First-principles data

1. BeMnS2 [I-42d]: DSH theoretical minimum direct band gap 4.312 eV, maximum site-projected spin moment 4.574 μ_B, median energy of optical excitations 9.509 eV
2. Ga5N3P2 [R3m], +3% biaxial strain in the (0001) plane: BLYP DOS near E_F (about ±0.2 eV) 0.045 states/eV per atom
3. Co2Ni3Pd3 [P2/m], [010] axis strained uniaxially by -2%: EAM (force field) volume per atom 12.6 Å³/atom
4. Cu2GaFeO4 [P-6m2], +0.75% shear strain between [1-100] and [0001]: GGA-PBEsol net spin moment 0.12 μB per atom
5. BiFe2F9 [P321]: PET-OMat-S (machine-learned potential) (remark: not the ground state; doubtful: it relaxed to a cell whose proportions differ from the given one's by over 8%) isotropic shear modulus μ (Hill approximation) 19.49 GPa, Young's modulus (Voigt–Reuss–Hill average) 39.78 GPa, elastic modulus C11 25.77 GPa, elastic modulus C12 -7.76 GPa, elastic modulus C13 15.92 GPa, elastic modulus C33 76.18 GPa
6. NaNiTl2F6 [I4/mmm], lattice parameters set to NaPdTl2F6 values: GGA-PBEsol net spin moment 0.10 μB per atom
7. Sc2PtCu2 [I4/mmm]: HSE06 hybrid DFT DOS near E_F (about ±0.2 eV) 0.346 states/eV per atom
8. Ge2As2Te5 [P-3m1], +1% uniaxial strain along [0001]: rev-vdW-DF2 energy relative to the unstrained structure 0.289 meV atom⁻¹, uniaxial stress (tension positive) 0.351 GPa